Calculated properties

At the DFT (r2SCAN) level, Zr₄LaSr₃AsO₁₁ (110) (space group P2₁) (remark: may be polar) shows a surface energy of 1.23 J/m².